Calculated properties

Crystal & Space group & Method & DOS near EF (about ±0.2 eV) [states/eV per atom] & Fermi-surface average of vF [10⁵ m/s] & ħω_p (directional average) [eV] & ρ0λ averaged over transport directions [10⁻¹⁶ Ω m²] \\
\hline
GaZnHf₂ & Amm2, orthorhombic & DFT-r2SCAN & 0.633 & 4.751 & 4.901 & 11.26 \\